Calculated properties

- CrP3O9 (space group No. 9): r2SCAN+U Cr local moment 2.43 μ_B
- Sc2Ni3Pd3 (space group No. 47): r²SCAN Sc local moment -0.07 μ_B
- La12ZrIn3 (space group No. 123): r²SCAN Zr local moment -0.06 μ_B
- Tl2Cr2TaSe6 (space group No. 12): r2SCAN+rVV10 Cr local moment 3.04 μ_B, Ta local moment 0.49 μ_B
- Y3CuS2 (space group No. 71): r²SCAN Cu local moment 0.03 μ_B
- YNb3Fe8 (space group No. 156): r²SCAN Y local moment -0.35 μ_B
- Tl2PuBr2Cl4 (space group No. 12): r2SCAN+U Pu local moment 3.89 μ_B, Br local moment -0.03 μ_B
- MnPd12Au5 (space group No. 12): r²SCAN Mn local moment 4.25 μ_B